- Ge2SbTe4 in C2/m: HSEsol electronic density of states near the Fermi level (within about 0.2 eV) 0.365 states/eV per atom
- TiPdP, (001) film, about 11 Å thick (on the ordered crystal's own axes): PBEsol electronic density of states near the Fermi level (within about 0.2 eV) 0.923 states/eV per atom
- NiAu₂Sb₆ in P3̄1m, no. 162: r²SCAN electronic density of states near the Fermi level (within about 0.2 eV) 0.366 states/eV per atom
- Cr₃Pd₂, (110) surface slab, ca. 8 Å thick, outermost chromium exchanged for vanadium: PBEsol electronic density of states near the Fermi level (within about 0.2 eV) 0.982 states/eV per atom
- TaNb₉ (1 0 1) in P4/mmm, no. 123, film thickness 6.4 Å: r2SCAN+D3(BJ) electronic density of states near the Fermi level (within about 0.2 eV) 1.155 states/eV per atom
- ZrNiCuAl in F-43m: vdW-DF-cx electronic density of states near the Fermi level (within about 0.2 eV) 0.449 states/eV per atom, average Fermi velocity 3.764 10⁵ m/s
- Sr₈Ca (0 0 1) in I4/mmm, no. 139, film thickness 5.9 Å: r²SCAN (remark: doubtful) electronic density of states near the Fermi level (within about 0.2 eV) 1.239 states/eV per atom
- Rh₂Ni in P3̄m1, no. 164: r²SCAN electronic density of states near the Fermi level (within about 0.2 eV) 1.264 states/eV per atom, spin polarization around the Fermi energy -20.09 %, maximum spin magnetic moment on a single atom 0.840 μ_B
- ZnInSn in F4̄3m, no. 216: r2SCAN+rVV10 (remark: doubtful) electronic density of states near the Fermi level (within about 0.2 eV) 0.449 states/eV per atom, average Fermi velocity 11.66 10⁵ m/s
- AgIn₁₂Bi₆ (101̄1) in R3̄, no. 148, film thickness 16.2 Å: HSE06 electronic density of states near the Fermi level (within about 0.2 eV) 0.396 states/eV per atom
- La₃BiS₂ (112̄0) in P3̄m1, no. 164, film thickness 8.6 Å: r2SCAN+SOC electronic density of states near the Fermi level (within about 0.2 eV) 0.612 states/eV per atom
- AuAg₅ in P4/mmm, no. 123: HISS electronic density of states near the Fermi level (within about 0.2 eV) 0.233 states/eV per atom
- La₂AgIn₃ in P3m1, no. 156: MGGAC electronic density of states near the Fermi level (within about 0.2 eV) 0.187 states/eV per atom
- MgSc₄PdCu₂ (112̄0) in R3̄m, no. 166, film thickness 7.0 Å: LDA electronic density of states near the Fermi level (within about 0.2 eV) 1.107 states/eV per atom
- Pt₂AuZn₃ (1 1 0) in P4/mmm, no. 123, film thickness 4.0 Å: PBEsol electronic density of states near the Fermi level (within about 0.2 eV) 0.435 states/eV per atom
- L10 CoNi in P4/mmm, no. 123: rMGGAC electronic density of states near the Fermi level (within about 0.2 eV) 1.090 states/eV per atom, average Fermi velocity 3.212 10⁵ m/s, spin polarization around the Fermi energy -76.59 %, maximum spin magnetic moment on a single atom 2.014 μ_B; vs experiment: CoNi (Fm-3m): ordered moment = 1.8 μB (for Co, neutron diffraction)
- Pt₇Ag₂ (0001) in P3̄1m, no. 162, film thickness 13.8 Å: HSE06 electronic density of states near the Fermi level (within about 0.2 eV) 0.716 states/eV per atom
- TaRhNiCu in I-4m2, (100) surface, 3.8 Å film: HSE12s electronic density of states near the Fermi level (within about 0.2 eV) 0.672 states/eV per atom
- La₃PSe₂ (0 0 1) in Immm, no. 71, film thickness 19.2 Å: HSEsol electronic density of states near the Fermi level (within about 0.2 eV) 0.365 states/eV per atom
- V₇W₂Mo₂ (1 0 0) in C2/m, no. 12, film thickness 16.2 Å: HSE03 electronic density of states near the Fermi level (within about 0.2 eV) 0.839 states/eV per atom
- Ca₄LaSe₅ (1 0 0) in I4/mmm, no. 139, film thickness 8.3 Å: PBEsol (remark: doubtful) electronic density of states near the Fermi level (within about 0.2 eV) 0.282 states/eV per atom
- HfZr₄C₅ (1 1 0) in I4/mmm, no. 139, film thickness 7.0 Å: HISS electronic density of states near the Fermi level (within about 0.2 eV) 0.061 states/eV per atom
- bcc Fe (1 1 0) in Im3̄m, no. 229, film thickness 5.9 Å: PBEsol electronic density of states near the Fermi level (within about 0.2 eV) 1.192 states/eV per atom, spin polarization around the Fermi energy -14.14 %, maximum spin magnetic moment on a single atom 2.535 μ_B, μ_orb of the most magnetic element 0.049 μ_B
- ZrTi₂C₃ (1 1 0) in I4/mmm, no. 139, film thickness 8.9 Å: LDA electronic density of states near the Fermi level (within about 0.2 eV) 0.187 states/eV per atom
- Hf2Rh2Au in P4/mbm: HSE12 (remark: doubtful) electronic density of states near the Fermi level (within about 0.2 eV) 0.571 states/eV per atom
- Mg₃Ir₂RhIn₃ (101̄0) in P6̄2m, no. 189, film thickness 13.2 Å: PBEsol electronic density of states near the Fermi level (within about 0.2 eV) 0.447 states/eV per atom
- Au₃In₂Bi (0 1 0) in Cmcm, no. 63, film thickness 7.7 Å: PBEsol electronic density of states near the Fermi level (within about 0.2 eV) 0.538 states/eV per atom
- Rh₂Pt in I4/mmm, no. 139: PBEsol+SOC electronic density of states near the Fermi level (within about 0.2 eV) 1.554 states/eV per atom, average Fermi velocity 3.953 10⁵ m/s
- Nb₅In₂ (1 0 0) in C2/m, no. 12, film thickness 14.9 Å: optB88-vdW electronic density of states near the Fermi level (within about 0.2 eV) 0.832 states/eV per atom
- Ca3Mg4Sc in P4/mmm, (110) surface, 5.3 Å film: HSE06 (remark: doubtful) electronic density of states near the Fermi level (within about 0.2 eV) 0.809 states/eV per atom
- FePt₃Ni₄ in Immm, no. 71: PBEsol electronic density of states near the Fermi level (within about 0.2 eV) 1.091 states/eV per atom, spin polarization around the Fermi energy -56.32 %, Voigt–Reuss–Hill shear modulus 103.0 GPa, modulus of elasticity (Hill average) 270.4 GPa, maximum spin magnetic moment on a single atom 3.071 μ_B, νH 0.312
- Mg₃Y₂Sc in P4/mmm, no. 123: HSE06 electronic density of states near the Fermi level (within about 0.2 eV) 0.835 states/eV per atom